B3LYP predicts that C2F3N (P21/c) (at 1.5 GPa) has a computed minimum direct energy gap of 8.863 eV. HSE06 predicts that ilmenite SnCdO3 (+2% [11-20] uniaxial strain) has a computed minimum direct energy gap of 2.818 eV, a strain energy of 2.949 meV/atom and an applied uniaxial stress (σ > 0 for tension) of 3.699 GPa. In the lab, unstrained SnCdO3 (ilmenite, R-3) shows a band gap of 3.07 eV.